Computed values

Q: What does r2SCAN+rVV10 with HSE06 band edges give for antimonene/MoTeSe bilayer?
A: The CBO (antimonene relative to MoTeSe) is 0.659 eV.

Task: estimate the r2SCAN+rVV10 with HSE06 band edges result for hexagonal CdS(0001)A covered by YbPd(111) (remark: this method failed a lab check: a barrier's change between two metals on one substrate).
Answer: electron Schottky barrier -0.0710 eV and hole Schottky barrier 2.26 eV

Q: What does r2SCAN+rVV10 with HSE06 band edges give for Pt(001) on a rutile-type GeO2(110) substrate?
A: The electron Schottky barrier is 1.02 eV.

Q: What does r2SCAN meta-GGA give for Ca3Pt on a ZrO2 substrate (remark: a learned potential made the glass)?
A: The Φm,vac (separated metal slab) is 2.85 eV.

Task: estimate the r2SCAN+rVV10 result for a film of VP(10-10) on Ru(10-10).
Answer: work of separation 4.30 J m⁻², shortest distance across the interface 2.21 Å and work function difference (VP minus Ru) 0.0130 eV

Q: What does r2SCAN+rVV10 give for a film of Pt6Si5(001) on HoRh(110)?
A: The work of separation is 3.64 J m⁻², the shortest distance across the interface is 2.42 Å and the work function difference (Pt6Si5 minus HoRh) is 1.41 eV.

Q: What does r2SCAN+rVV10 give for Ni(111) on a MgO(001) substrate?
A: The film–substrate separation is 2.41 Å.

Q: What does r2SCAN+rVV10 with HSE06 band edges give for SrCl2(111) with a HfS2(0001) overlayer?
A: The VBO (HfS2 relative to SrCl2) is 1.18 eV and the CBO (HfS2 relative to SrCl2) is -3.62 eV.

Task: estimate the r2SCAN+rVV10 with HSE06 band edges result for P2/c ScTaO4(110) on F-43m InP(110).
Answer: VBO (ScTaO4 relative to InP) -2.86 eV and CBO (ScTaO4 relative to InP) 1.55 eV

Q: What does a dielectric-dependent hybrid+SOC give for the β-Al0.25In0.5Ga1.25O3–β-Ga2O3 heterointerface (substrate: β-Ga2O3(010))?
A: The CBO (β-Ga2O3 relative to β-Al0.25In0.5Ga1.25O3) is 0.306 eV, the calculated Eg(β-Al0.25In0.5Ga1.25O3) is 4.58 eV and the calculated Eg(β-Ga2O3) is 5.04 eV.

Task: estimate the r2SCAN+rVV10 result for the CrSiTe3 bilayer (remark: this method failed a lab check: work of separation).
Answer: work of separation 0.274 J m⁻²

Task: estimate the r2SCAN+rVV10 result for a film of Ba4As2O(101) on InF3(0001).
Answer: work of separation 1.66 J m⁻², shortest distance across the interface 2.45 Å and interface dipole potential step ΔV -2.41 eV